Calculated properties

At the hybrid DFT (HSE06) level, the (010) surface of Ga4AlP3Sb2 (#8) (8.1 Å thick film) shows an ionisation energy of 5.46 eV. According to DFT (PBEsol), the (010) surface of BaS2 (#15) (4.7 Å thick film) has an ionisation energy of 5.20 eV. According to sX-LDA, the (111) surface of vacancy-ordered double perovskite Rb2ZrCl6 (Fm-3m) (17.5 Å film) has an ionisation energy of 7.89 eV. According to hybrid DFT (HSE06), the (110) surface of B2 CsH (7.9 Å thick film) has an ionisation energy of 3.41 eV. According to HSE12s, a free-standing 2D crystal of WO2Cl2 (#9) (3L) has an ionisation energy of 9.13 eV. According to hybrid DFT (HSE06), the (001) surface of SrYAgSe3 (P21/m) (8.9 Å film) has an ionisation energy of 5.64 eV. According to r²SCAN+rVV10, the (11-20) surface of SrCa2N2 (P-3m1) (7.9 Å film) has an ionisation energy of 2.82 eV. At the hybrid DFT (HSE06) level, the (001) surface of orthorhombic inverse perovskite Sr3SiO (14.1 Å thick film) shows an ionisation energy of 1.88 eV. At the DFT (r2SCAN) level, the (110) surface of Tl5Br4I (#12) (8.9 Å thick film) shows an ionisation energy of 5.64 eV. According to r²SCAN+D3(BJ), a free-standing 2D crystal of In2S3 (#55) (1L) has an ionisation energy of 6.75 eV. According to TM, the (001) surface of ScSeS (#12) (20.2 Å thick film) has an ionisation energy of 5.10 eV. According to MVS, the (010) surface of InAlN2 (Pna21) (16.6 Å film) has an ionisation energy of 5.77 eV.